DFT results

formula, symmetry, system, theory, result
BSe2Zr3, P63/mmc, (10-11) facet, r2SCAN, specific surface energy 1.69 J/m^2
HfIn6S8, Fm-3m, -, r2SCAN+rVV10, difference in reflectivity between polarization directions at a wavelength of 633 nm 0 points; a* − b* -9.0
KMo2O4, P-1, -, HSE06, average volume per atom 13.7 Å³ per atom
Br3Cl11Cs2W6, P31c, (10-10) facet, r2SCAN, ionisation energy 5.63 eV
GaSi2P, R3m, -, r2SCAN, E_form -0.23 eV atom⁻¹
N4Ta3, I-4m2, -, r2SCAN+rVV10, ratio of the two largest principal plasma energies (smaller/larger) 1; solar absorptance of a flat surface 55 %; light transmittance τv of a layer of thickness 10 nm under daylight illumination 37 %; −ε1/ε2 at 633 nm 0.00; reflectance R at λ = 633 nm 37 %; difference in reflectivity between polarization directions at a wavelength of 633 nm 1 points
Mo2O6W, Pbcn, -, r2SCAN+U, bulk modulus B 205 GPa
LaP3S12SiSn2Sr, P1, -, r2SCAN, density 3.39 g cm⁻³; decomposition energy (negative if stable) 17 meV atom⁻¹; cohesive energy per atom 4.08 eV atom⁻¹